With r2SCAN+rVV10, we obtain for SiMe2(OMe)2 adsorbed on α-cristobalite SiO2(101) with 4.9 single silanols per nm² (molecular adsorption, coverage 0.61 nm⁻²) a shortest hydrogen bond (O-H···O, from the surface's H to the acceptor) of 1.72 Å, a largest change in C-O bond length on adsorption of 0.017 Å, a largest change in Si-O bond length on adsorption of 0.015 Å and a largest change in Si-C bond length on adsorption of -0.011 Å.